Simulation summary

1. ReAl6 in Cmcm, orthorhombic, chlorine displaced off-center from the aluminum lattice site, the 8g Al site: DFT-r2SCAN (remark: not checked against measurements; a lower pair with a displaced host atom isn't counted) formation energy relative to that of Cl's most stable site (extreme Al-rich limit, where a native defect costs no energy) 1.48 eV, formation energy relative to that of Cl's most stable site (extreme Re-rich limit, where a native defect costs no energy) 0.37 eV, formation energy relative to that of Cl's most stable site (chemical potentials midway between their two extremes) 0.59 eV